Calculated properties

r2SCAN+rVV10 predicts that amorphous HfO2 with a starting OH coverage of 6.7 nm⁻² and an adsorbed HCl loading of 3.3 nm⁻² (simulation cell with a 1.20 nm² cross-section parallel to the surface) (remark: a rebuilt layer, which a real surface needn't reach; from a provisional projection; one patch of a glass that a learned potential made) has a mean ICOHP of the intact back bonds to O before the modification (surface Hf bonded to 1 Cl of the added atoms) of -4.57 eV and a mean ICOHP of the intact back bonds to O after the modification (surface Hf bonded to 1 Cl of the added atoms) of -4.46 eV.